Calculated properties

H/Si<sub>0.5</sub>Ge<sub>0.5</sub>(100)-(2×1) with two H per dimer, one on each atom, surface Si atom (bonded to 2 Si and Ge, and to In of the adsorbate; level with the adsorbate-free surface's top heavy atom) beside the adsorbed product of the step Si-H* + InMe3 → Si-InMe2* + CH4, at a coverage of 0.82/nm² by HSE06 ΔSCF on r2SCAN+rVV10 geometries (remark: its lab check passed, but had no case like this; one random arrangement of the alloy; the product may have lower forms) => Si 2p3/2 BE (vs. E<sub>vac</sub> of the adsorbate-free surface, one-point calibration to experiment) 103.80 eV, Si 2p3/2 binding energy shift relative to the substrate peak -0.20 eV
HfO<sub>2</sub>(-111) (monoclinic, clean surface), Si atom (in Cl3Si; bonded to 3 Cl, and to O of the surface) of the adsorbed product of the step SiCl4 → SiCl3* + Cl*, at a coverage of 0.76/nm² by PBEsol ΔSCF on r2SCAN+rVV10 geometries (remark: its lab check passed, but had no case like this; the product may have lower forms) => Si 2p3/2 BE (vs. E<sub>vac</sub> of the adsorbate-free surface, one-point calibration to experiment) 108.58 eV
β-Si<sub>3</sub>N<sub>4</sub> (0001) surface without adsorbates, surface Si atom (bonded to 3 N, and to O of the adsorbate; 0.2 Å below the adsorbate-free surface's top heavy atom) beside reacted Mo(CO)6 (split into C5MoO5 (on N and Si) and CO (on N and Si)), at a coverage of 0.67/nm² by r2SCAN ΔSCF on r2SCAN+rVV10 geometries (remark: its lab check passed, but had no case like this; the surface is metastable, as it has a lower form; other products may be lower) => Si 2p3/2 BE (vs. E<sub>vac</sub> of the adsorbate-free surface, one-point calibration to experiment) 108.05 eV, Si 2p3/2 binding energy shift relative to the substrate peak 1.24 eV, ΔBE_initial(Si 2p3/2) vs. substrate peak 1.20 eV, screening component of the substrate-referenced silicon 2p3/2 binding-energy shift 0.04 eV
a-SiO<sub>2</sub> (4.1 Si-CH<sub>3</sub>/nm²), surface Si atom (bonded to 4 O; 3.1 Å below the adsorbate-free surface's top heavy atom) beside reacted Hf(OiPr)4 (split into C9H21HfO3 (on O) and C3H7O (on Si)), at a coverage of 0.34/nm² by PBEsol ΔSCF on r2SCAN+rVV10 geometries (remark: its lab check passed, but had no case like this; one small patch, and a learned potential made the glass; other products may be lower) => Si 2p3/2 BE (vs. E<sub>vac</sub> of the adsorbate-free surface, one-point calibration to experiment) 107.87 eV, Si 2p3/2 binding energy shift relative to the substrate peak 0.04 eV